DFT results

With r²SCAN, we obtain for CaGeSeO6 (P312, No. 149) (for T = 600 K) a third-order anharmonic force in classically sampled thermal configurations as a percent of the harmonic force of 16, a 4ph percentage of the scattering rate of heat-carrying modes of 6 and a coherence contribution to lattice thermal conductivity in percent of 6.
With r2SCAN+rVV10, we obtain for Na3InCl6 (P-31c) (at 300 K) a third-order anharmonic force in classically sampled thermal configurations as a percent of the harmonic force of 28, a 4ph percentage of the scattering rate of heat-carrying modes of 14 and a coherence contribution to lattice thermal conductivity in percent of 31.